DFT results

With HSE06 hybrid DFT, we obtain for copper aluminium disulphide in Pmc21 a net magnetization of 0.0 μ_B/atom.
With r2SCAN meta-GGA, we obtain for LiFeSi2 in Fm-3m an average volume per atom of 11 Å³ per atom.
With r2SCAN meta-GGA, we obtain for Fe5Ir3 in Cmmm an average volume per atom of 13 Å³ per atom.
With HSE06 hybrid DFT, we obtain for HfSnGeO6 in P42nm a theoretical E_gap of 4.2 eV.
With r²SCAN+rVV10, we obtain for the (100) facet of BiInS in C2/m an ionization potential (IP) of 4.9 eV.
With HSE06 hybrid DFT, we obtain for CaMo2O7 in P21 a theoretical minimum direct band gap of 5.29 eV, a theoretical band gap in the presence of spin-orbit coupling of 5.28 eV, a ρ_calc of 3.00 g/cm^3 and a formation energy with respect to competing phases of 47 meV atom⁻¹.
Calculations on Zn4Ga2As3I5 in Pmm2 with r2SCAN meta-GGA yield a ρ_calc of 5.07 g/cm^3, a formation energy with respect to competing phases of 49 meV atom⁻¹ and an energy of cohesion of 2.40 eV/atom.
With r²SCAN, from the optical spectrum, we obtain for Li2AuSn in F-43m a plasma frequency of the conduction electrons of 6.81 eV.
With DFT (PBEsol), we obtain for Ta4NbRe3 in P4/mmm a phonon-limited resistivity along the most conductive direction at 300 K, including spin-orbit coupling of 4.53 uOhm cm, a resistivity anisotropy ρ_max/ρ_min with SOC of 1.80, a Ziman resistivity ρ_e-ph at T = 77 K with spin-orbit coupling (SOC) of 0.74 uOhm cm, a phonon-limited TCR at 300 K with SOC of 0.367 % per K, a Drude electron collision time at 300 K with spin-orbit effects included of 32.9 fs and a PBEsol plasma energy including spin-orbit coupling of 5.28 eV.
With r²SCAN, intrinsic part, bands filled at 300 K, we obtain for RbOs2O6 beta-pyrochlore a spin-Hall conductivity (SHC) at the r²SCAN level of 185 ħ/e S/cm and a r²SCAN intrinsic SHC for a spin current polarized along its flow direction of 0 ħ/e S/cm.
With r2SCAN meta-GGA, we obtain for Sc2RuB2 in Cmmm a net magnetization of 0.0 μ_B/atom.
With r2SCAN meta-GGA, we obtain for CaNd3Sc4Te8 in P-3m1 a middle principal plasma frequency normalised by the highest of 1, a flat-surface solar absorptance of 61 %, a daylight transmittance at a film thickness of 10 nm of 69 %, a −Re(ε)/Im(ε) at a wavelength of 633 nm of 0.00, a reflectance (633 nm) of 20 % and a reflectance difference between polarizations at 633 nm of 2 points.
Calculations on Hg2SnSe4 in I-4 with DD-RSH-CAM with spin-orbit coupling yield a theoretical lowest direct band-to-band transition energy minus band gap in DD-RSH-CAM of 0.00 eV.
With time-dependent LDA, we obtain for Re8OsPt in Pm a TDDFT principal electron energy-loss peak position of 29.2 eV.
Calculations on Mg3Ti5N8 in R-3m with r2SCAN meta-GGA yield a formation enthalpy of -1.7 eV/atom.
With r2SCAN meta-GGA, we obtain for vanadium disilicide in Ccce a ρ_calc of 4.75 g/cm^3, a formation energy with respect to competing phases of 11 meV atom⁻¹, an energy of cohesion of 5.12 eV/atom and a total density of states (TDOS) at E_F of 0.56 per eV per atom. In the lab, VSi2 (hexagonal, P6222) shows a density of 4.7 g/cm³.